Simulation summary

Ge(100)-(2×1):H (one H on each dimer atom) with 6.3 H per nm² replaced by F, reaction H(surface) + HF(g) → F(surface) + H2(g), surface area of 1.28 nm² per cell; HSE06//r2SCAN+rVV10 (remark: r2SCAN+rVV10 missed its lab check on metals); mean reaction energy between zero coverage and this coverage -0.08 eV; mean energy of reaction for raising the coverage from 4.7 per nm² to this value 0.04 eV
initially clean W(110) after adsorption of 4.7 Br atoms per nm², reaction HBr(g) → Br(surface) + 1/2 H2(g), surface area of 0.85 nm² per cell; r2SCAN+rVV10 (remark: this method missed its lab check); mean reaction energy between zero coverage and this coverage -2.36 eV
GaN(0001) with a mixed termination of 75% Ga–NH2 and 25% Ga–NH3, after Br replaces 8.6 × 10¹⁴ NH2 per cm², reaction NH2(surface) + 1/2 Br2(g) → Br(surface) + 1/2 N2(g) + H2(g), surface area of 1.05 nm² per cell; rev-vdW-DF2//r2SCAN+rVV10 (remark: not checked against measurements; a rebuilt layer, which a real surface needn't reach; the polar slab has an unscreened field); mean reaction energy between zero coverage and this coverage -0.21 eV
Si(110)-H surface (one H on each top Si atom) at an adsorbed HF coverage of 2.4 per nm², reaction HF(g) → HF(surface, split or whole), surface area of 1.25 nm² per cell; rev-vdW-DF2//r2SCAN+rVV10 (remark: r2SCAN+rVV10 missed its lab check on metals; a rebuilt layer, which a real surface needn't reach); mean energy of reaction for raising the coverage from 1.6 per nm² to this value -0.83 eV
initially bare TiN(100), after adsorbing 11.2 I per nm², reaction HI(g) → I(surface) + 1/2 H2(g), 0.71 nm² cell; RPBE//r2SCAN+rVV10 (remark: not checked against measurements; a rebuilt layer, which a real surface needn't reach); mean reaction energy between zero coverage and this coverage -0.39 eV
initially clean Mo(211) after adsorption of 8.3 S atoms per nm², reaction H2S(g) → S(surface) + H2(g), surface area of 0.97 nm² per cell; rev-vdW-DF2//r2SCAN+rVV10 (remark: r2SCAN+rVV10 missed its lab check; a rebuilt layer, which a real surface needn't reach; r2SCAN+rVV10's magnetism here may be an artefact); mean reaction energy between zero coverage and this coverage -2.57 eV
initially clean Al(100) after adsorption of 18.9 S atoms per nm², reaction H2S(g) → S(surface) + H2(g), surface area of 1.27 nm² per cell; RPBE//r2SCAN+rVV10 (remark: r2SCAN+rVV10 missed its lab check; a rebuilt layer, which a real surface needn't reach); mean reaction energy between zero coverage and this coverage -1.33 eV
HCl-adsorbed a-HfO2 (15.1 HCl/nm², initially bare surface), reaction HCl(g) → HCl(surface, split or whole), surface area of 1.20 nm² per cell; HSE06//r2SCAN+rVV10 (remark: not checked against measurements; a rebuilt layer, which a real surface needn't reach; one patch of a glass that a learned potential made); mean energy of reaction for raising the coverage from 10.0 per nm² to this value -0.45 eV
β-Si3N4(10-10) with 4.5 NH2 per nm² and 4.5 NH per nm², after exchanging 1.5 NH2 per nm² for Cl, reaction NH2(surface) + HCl(g) → Cl(surface) + NH3(g), surface area of 1.32 nm² per cell; r2SCAN+rVV10 (remark: not checked against measurements); mean reaction energy between zero coverage and this coverage -0.31 eV; mean energy of reaction for raising the coverage from 0.8 per nm² to this value -0.24 eV
H-terminated 4H-SiC(0001) (one H per top Si) with 9.2 H per nm² replaced by I, reaction H(surface) + HI(g) → I(surface) + H2(g), surface area of 0.98 nm² per cell; rev-vdW-DF2//r2SCAN+rVV10 (remark: r2SCAN+rVV10 missed its lab check on metals; a rebuilt layer, which a real surface needn't reach; on the hexagonally stacked one of this polytype's two terraces); mean reaction energy between zero coverage and this coverage 0.15 eV; mean energy of reaction for raising the coverage from 6.1 per nm² to this value 1.32 eV
initially bare α-Al2O3(1-102), after replacing 0.8 O per nm² by S, reaction O(surface) + H2S(g) → S(surface) + H2O(g), surface area of 1.22 nm² per cell; RPBE//r2SCAN+rVV10 (remark: not checked against measurements); mean reaction energy between zero coverage and this coverage 0.61 eV
initially clean Rh(111) after adsorption of 4.0 O atoms per nm², reaction O(g) → O(surface), surface area of 0.75 nm² per cell; rev-vdW-DF2//r2SCAN+rVV10 (remark: r2SCAN+rVV10 missed its lab check; r2SCAN+rVV10's magnetism here may be an artefact); mean reaction energy between zero coverage and this coverage -5.27 eV
C54-TiSi2(001), restructured from the clean surface, after adsorbing 11.5 F per nm², reaction F(g) → F(surface), surface area of 1.57 nm² per cell; RPBE//r2SCAN+rVV10 (remark: not checked against measurements; a rebuilt layer, which a real surface needn't reach); mean reaction energy between zero coverage and this coverage -4.82 eV
originally bare (010) face of alpha-MoO3 after uptake of 5.4 HCl molecules per square nanometer, reaction HCl(g) → HCl(surface, split or whole), surface area of 1.29 nm² per cell; HSE06//r2SCAN+rVV10 (remark: not checked against measurements; a rebuilt layer, which a real surface needn't reach; the slab may be too thin); mean reaction energy between zero coverage and this coverage -0.22 eV; mean energy of reaction for raising the coverage from 3.1 per nm² to this value -0.28 eV
initially clean Pd(111) after adsorption of 30.5 F atoms per nm², reaction F(g) → F(surface), surface area of 0.79 nm² per cell; RPBE//r2SCAN+rVV10 (remark: r2SCAN+rVV10 missed its lab check; a rebuilt layer, which a real surface needn't reach; its electronic state is in doubt; r2SCAN+rVV10's magnetism here may be an artefact); mean reaction energy between zero coverage and this coverage -2.52 eV
initially bare Ag(111), after adsorbing 1.2 Br per nm², reaction 1/2 Br2(g) → Br(surface), 0.86 nm² cell; r2SCAN+rVV10 (remark: this method missed its lab check); mean reaction energy between zero coverage and this coverage -1.96 eV